compound & space group & case & theory & result \\
\hline
ordered Sn$_{0.0625}$Ge$_{0.0625}$Si$_{0.875}$ & P$\bar{4}$2m & - & DFT-PBEsol & bulk modulus B$_{0}$ 87 GPa \\
CoNiGeSi & P2$_{1}$ & biaxial ε$_{∥}$ = -0.5%, (010) plane & DFT-PBE & DOS near E$_{F}$ (about ±0.2 eV) 0.471 states/eV per atom; strain energy 0.476 meV per atom; average in-plane normal stress (+ tensile, − compressive) -1.252 GPa \\
KMgAs & P4/nmm & - & PW91 & average volume per atom 28 A^3/atom \\
TiTaTe$_{4}$ & P$\bar{3}$m1 & ε_[11$\bar{2}$0] = -4.5%, uniaxial & PBE+D3(BJ) & unit cell dimension a 3.652 angstrom; unit cell dimension c 13.18 angstrom; crystal density 8.307 g/cm3; ⟨d$_{NN}$⟩ 2.749 angstrom; distance from tellurium to the closest atom in its first coordination shell 2.723 angstrom; longest center-to-vertex distance in the Te coordination polyhedron 2.793 angstrom \\